binary-encounter-Bethe (BEB) theory on Hartree-Fock orbitals with an ωB97M-V threshold gives gaseous B(vinyl)3 (name: trivinylborane) (remark: not checked against measurements) a total electron impact ionisation cross-section at 10 eV of 0.0675 Å², a total electron impact ionisation cross-section at 12 eV of 0.798 Å², a total electron impact ionisation cross-section at 15 eV of 2.52 Å², a total electron impact ionisation cross-section at 20 eV of 5.92 Å², a total electron impact ionisation cross-section at 30 eV of 11.1 Å² and a total electron impact ionisation cross-section at 50 eV of 15.4 Å². RPBE gives Rh-vacancy-assisted migration of Rh-site In in face-centered cubic elemental rhodium (path: the lowest for long-range travel) a diffusion barrier of 1.84 eV.